First-principles data

Compound	Space group	Case	Functional	Result
Eu₄GeSTe₄	I4mm	-	DFT (r2SCAN)	net magnetic moment 2.80 μB per atom
Sc6MnTeSe	P-62m	-	MACE-MPA-0 (machine-learned potential)	volume 20.9 Å³ per atom
In3GaAs3Sb	Amm2	-	DFT (r2SCAN)	shear modulus (Hill average) 29.31 GPa; Young's modulus (Hill average) 74.75 GPa; Poisson's ratio (Hill average) 0.275; Vickers hardness (empirical estimate) 4.426 GPa; longitudinal speed of sound in a polycrystal 4.137 km/s; transverse speed of sound in a polycrystal 2.304 km/s
W2CoAl3	R-3m	+1.5% biaxial strain in the (0001) plane	DFT-PBEsol	density of states within about 0.2 eV of the Fermi level 0.306 states/eV per atom; energy relative to the unstrained cell 7.697 meV/atom; mean in-plane stress, positive in tension 6.037 GPa
LaYAg₃Zn	Cm	-	SevenNet-l3i5 (machine-learned potential)	bulk modulus 61 GPa
Be₃Cd₃SeTe₅	P3m1	-	MACE-MPA-0 (machine-learned potential)	formation energy -0.39 eV per atom
Nb₄W₂Ta₃	P3̄m1	-	DFT (r2SCAN)	density 13.56 g/cm³; mean distance to the nearest neighbour 2.787 Å; lattice constant a 4.640 Å; lattice constant c 8.421 Å
Cu3AlS4	I-42m	-	HSE03	calculated band gap 0.00 eV
Ti₄Ni₄GeSi₃	Pm	-	PET-OMat-S (machine-learned potential)	formation energy -0.78 eV per atom
HfGeO4	Pc	on the lattice of HfZrO4	DFT-PBEsol	hole mass (harmonic mean over directions) 1.340 m_e
MgVRh₄Ga₂	P4/mmm	-	MACE-MPA-0 (machine-learned potential)	volume 14.1 Å³ per atom
Sr₂Pd₄ZnSi₃	P4̄m2	-	hybrid DFT (HSE06)	formation energy -0.77 eV per atom